tetragonal BaLa2ZnS5 (barium lanthanum zinc sulfide) (I4/mcm) was studied in r²SCAN, where its E_f equals -2.18 eV atom⁻¹.

hexagonal Ti3Mo2Ge3 (titanium molybdenum germanide) (P63/mcm) was studied in r²SCAN, where its E_f equals -0.53 eV atom⁻¹.

Within r²SCANh, Sm8Si4O14Te5Se (I41/amd) is found to have an E_f of -2.98 eV atom⁻¹.

Within HSE, orthorhombic NaBaH3 (sodium barium hydride) (Pnma) is found to have an E_f of -0.41 eV atom⁻¹.

orthorhombic intermetallic K2ZnSn (Cmcm) was studied in HSE, where its E_f equals -0.20 eV atom⁻¹.

trigonal Ta2AgB3 (tantalum silver boride) (P-3m1) was studied in r²SCAN+rVV10, where its E_f equals -0.52 eV atom⁻¹.

hexagonal CdWN2 (cadmium tungsten nitride) (P63mc) (no spin) was studied in r²SCAN+rVV10, where its E_f equals -0.24 eV atom⁻¹.

Within r²SCAN, hexagonal Nb3S4 (niobium sulfide) (P63/m) is found to have an E_f of -1.30 eV atom⁻¹.

Within r²SCAN+rVV10, CdZnW2N4 (P3m1) is found to have an E_f of -0.36 eV atom⁻¹.

Within r²SCAN+rVV10, PtAg2H2 (Cmcm) is found to have an E_f of 0.01 eV atom⁻¹.

Within r²SCAN+rVV10, LaBe2B3O8 (P1) is found to have an E_f of -2.99 eV atom⁻¹.

monoclinic Zn16SnP12 (zinc tin phosphide) (C2/c) was studied in r²SCAN, where its E_f equals -0.24 eV atom⁻¹.

Within r²SCAN, CsB3Se5 (P21/c) is found to have an E_f of -0.47 eV atom⁻¹.

Within r²SCAN+rVV10, orthorhombic intermetallic BaPdCu (Pmmm) (no spin) is found to have an E_f of -0.28 eV atom⁻¹.

Within r²SCAN, trigonal SrAl2GeO6 (P312) is found to have an E_f of -2.85 eV atom⁻¹.

hexagonal Sc4Mo5C9 (scandium molybdenum carbide) (P63/mmc) was studied in r²SCAN, where its E_f equals -0.42 eV atom⁻¹.

orthorhombic intermetallic KHg2 (Imma) was studied in GGA-PBEsol, where its E_f equals -0.27 eV atom⁻¹. Experiment gives KHg2 (Imma) a formation enthalpy of -20 kcal/mol, or -0.289 eV/atom (298 K).

Within r²SCANh, monoclinic Sn3W2O9 (tin tungsten oxide) (C2) is found to have an E_f of -1.80 eV atom⁻¹.

Within r²SCAN+rVV10, Be5GeAs2Se4 (P-4m2) is found to have an E_f of -0.69 eV atom⁻¹.

Within r²SCAN, cubic AlF3 (aluminum fluoride) (Im-3) is found to have an E_f of -3.87 eV atom⁻¹. In the lab, AlF3 (hexagonal, R-3c) shows a formation enthalpy of -1510.4 kJ/mol (298 K).

Within r²SCAN, hexagonal ScS (scandium sulfide) (P63/mmc) (no spin) is found to have an E_f of -2.12 eV atom⁻¹. Measurements on ScS (NaCl type, Fm-3m) find a formation enthalpy of -413 kJ/mol (298 K).

Within GGA-PBEsol, tetragonal MgGe (magnesium germanide) (P4/mmm) is found to have an E_f of -0.12 eV atom⁻¹.

Within r²SCAN, Mn3Fe2As2S (I4/mmm) is found to have an E_f of -0.46 eV atom⁻¹.

Ag3AsSe4 (Pmn21) was studied in r²SCAN+rVV10, where its E_f equals -0.08 eV atom⁻¹.

Within HSE06+D3, Zn(N3)2 (P21/c) is found to have an E_f of 0.44 eV atom⁻¹. Measurements on Zn(N3)2 (phase not stated) find a formation enthalpy of 52 kcal/mol (298.15 K).

Within r²SCAN+rVV10, orthorhombic ZnAs (zinc arsenide) (Pbca) is found to have an E_f of -0.19 eV atom⁻¹.

trigonal Mg5ZnSb2As2 (P3m1) was studied in r²SCAN, where its E_f equals -0.54 eV atom⁻¹.

1T-Nb2CS2 (P-3m1) was studied in vdW-DF-cx, where its E_f equals -1.01 eV atom⁻¹.

Within r²SCAN+rVV10, triclinic (C2H6)(CH4)(HCl)2(PCl2F) (P1) is found to have an E_f of -0.53 eV atom⁻¹.

Within r²SCAN+rVV10, tetragonal Mg3CdTe4 (magnesium cadmium telluride) (P-4m2) is found to have an E_f of -0.90 eV atom⁻¹.

Within r²SCAN, rhombohedral Ba3GaN3 (barium gallium nitride) (R-3c) is found to have an E_f of -0.63 eV atom⁻¹.

beta-Mg3Sb2 was studied in r²SCAN, where its E_f equals -0.52 eV atom⁻¹. Experimentally, Mg3Sb2 (α, P-3m1) has a formation enthalpy of -71.74 kcal/mol, or -0.6222 eV/atom (298 K).